Computed values

## free-standing wz-ZnO(0001) (bulk space group P6_3mc, thickness of 3 cation layers), 2×2 cell, with 1 × (O²⁻ added on the positive face and O²⁻ taken off on the negative face) per 36 Å² cell
r2SCAN+rVV10 results
remark: not checked against measurements; the k-mesh can miss a band edge
IE (positive polar face): 6.00 eV
ionization energy (IE) at the face with negative polarization charge: 6.16 eV
EA of the positively polarized surface: 5.42 eV
electron affinity (negative polarization face): 5.58 eV
computed energy band gap (counting any surface states): 0.6 eV

## amorphous Al2O3 with 7.2 OH per nm², reaction [C4H12NSi]* + Mo(C6H6)2 → [C4H12NSi]Mo(C6H6)* + C6H6 at a full inhibitor layer of bis(dimethylamino)dimethylsilane (bound by SiMe2(NMe2)2 + H* → SiC4H12N* + C2H7N; 1.8 per nm²), 1.11 nm² cell
rev-vdW-DF2//r2SCAN+rVV10 results
remark: not checked against measurements; from a constrained structure, not a true saddle; one patch of a glass that a learned potential made; the slab has a lower form; the true top may be higher
energy barrier with respect to the adsorbed state: 2.36 eV

## cobalt monoaluminide (CoAl) [Pm-3m], freestanding NW (wire axis ∥ [100], D = 1.74 nm), 60-atom Al<sub>30</sub>Co<sub>30</sub> repeat unit
DFT-PBEsol results
max. site magnetic moment: 1.32 Bohr magnetons
minimum local magnetic moment (negative if antiparallel to the largest): -1.32 Bohr magnetons
summed site magnetic moments Σm_i per 60-atom cell: 0.00 Bohr magnetons

## single-layer MoS<sub>2</sub> with 8.6 adsorbed H atoms per nm², 1.40 nm² surface cell
r2SCAN+rVV10 results
remark: a rebuilt layer, which a real surface needn't reach
initial-state mean Bader charge of the surface sulfur atoms that go on to bond 1 added H: -0.66 e
final-state mean Bader charge of surface sulfur bonded to 1 added H: -0.30 e
mean d(S–Mo) of intact back bonds, pre-modification, surface S receiving 1 added H: 2.403 Å
mean interatomic distance along intact S–Mo back bonds in the modified surface, for surface S binding 1 added H: 2.654 Å